Calculated properties

Crystal, Symmetry, System, Functional, Remark, Isotropic ²⁵Mg hyperfine coupling a [MHz], Axial ²⁵Mg hyperfine coupling b (A∥ = a + 2b) [MHz]
cubic MgO, Fm-3m, "nitrogen-vacancy pair (N(O)–V(Mg)), charge 0, spin 1/2, about Cs symmetry, nucleus: Mg with 5 O at 2.03 to 2.16 Å and 1 N at 2.21 Å, 2.21 Å from the atom with the most spin, mean of 2 alike", DFT-HSE06, this charge is never the stable one; the isotropic part lacks core polarization, 2.77, -0.15
wurtzite GaN, P63mc, "magnesium-manganese pair (Mg(Ga)–Mn(Ga)), charge -1, spin 2, about Cs symmetry, nucleus: Mg with 4 N at 2.03 to 2.09 Å, part of the defect, 3.13 Å from the atom with the most spin", DFT-HSE06, the isotropic part lacks core polarization, -0.44, -0.15
θ-Al2O3, -, "gallium-magnesium pair (Ga(Al)–Mg(Al)), charge +1, spin 1, on the Al site with 4 O at a mean 1.77 Å and the Al site with 6 O at a mean 1.93 Å, about C1 symmetry, nucleus: Mg with 6 O at 1.94 to 2.12 Å, part of the defect, 2.12 Å from the atom with the most spin", PBEsol on HSE06 geometries, the isotropic part lacks core polarization, 1.34, 0.05
4H-SiC, -, "magnesium-phosphorus pair (Mg(Si)–P(Si)), 4H polytype, charge 0, spin 1/2, on the quasi-cubic site of Si and the quasi-cubic site of Si, about C1 symmetry, nucleus: Mg with 4 C at 2.06 to 2.19 Å, part of the defect, 2.19 Å from the atom with the most spin", PBEsol on HSE06 geometries, the isotropic part lacks core polarization, 2.34, -2.44